{"compound": "Gd2IrPb", "space_group": "P4/mmm", "method": "r²SCAN", "net magnetic moment [μB per atom]": 0.00}
{"compound": "TiMnGe2", "space_group": "Pbam", "method": "r²SCAN", "net magnetic moment [μB per atom]": 0.00}
{"compound": "NpRh3H", "space_group": "Pm-3m", "method": "r²SCAN", "net magnetic moment [μB per atom]": 0.00}
{"compound": "Sc₃AuGa₃", "space_group": "Imm2", "method": "r²SCAN", "net magnetic moment [μB per atom]": 0.08}
{"compound": "Ba3CuNb2O9", "space_group": "C2/m", "method": "r²SCAN", "net magnetic moment [μB per atom]": 0.00}
{"compound": "Ba₈Nb₇O₂₄", "space_group": "P3m1", "method": "r²SCAN", "net magnetic moment [μB per atom]": 0.01}
{"compound": "Mn(NH₂SO₃)₂·4H₂O", "space_group": "P2₁/c", "method": "r2SCAN+U+rVV10", "net magnetic moment [μB per atom]": 0.19}
{"compound": "Sr₂InWO₆", "space_group": "P2₁/c", "method": "r2SCAN+U", "net magnetic moment [μB per atom]": 0.10}